Simulation summary

[DFT (LDA)] bilayer of H-MoSTe (S-Mo-Te from the bottom) in AbA BaB stacking, stacking listed bottom to top, anions in uppercase (remark: not checked against measurements; rough, as the gap is nearly or fully closed): interlayer spacing between the facing atomic planes = 3.085 Å, electrostatic potential step (vacuum above minus below) = 2525.8 mV, interlayer shear mode of rigid layers = 21.0 cm-1, interlayer breathing mode of rigid layers = 33.8 cm-1
[r²SCAN+rVV10] a bilayer of ZrSSe (S-Zr-Se from the bottom) on PtSe2 in AbC AbC stacking, sites lettered from the bottom, anions in capitals, strained to a common lattice (remark: not checked against measurements): interlayer spacing between the facing atomic planes = 2.988 Å, electrostatic potential step (vacuum above minus below) = -17.3 mV, interlayer shear mode of rigid layers = 17.7 cm-1, interlayer breathing mode of rigid layers = 30.0 cm-1, electron transfer from the lower layer to the upper = -1.02 ×10¹² cm⁻²
[r²SCAN+rVV10] bilayer of H-MoSeTe (Se-Mo-Te from the bottom) in AbA BaB stacking, stacking listed bottom to top, anions in uppercase: interlayer spacing between the facing atomic planes = 3.387 Å, interlayer shear mode of rigid layers = 16.3 cm-1, interlayer breathing mode of rigid layers = 27.4 cm-1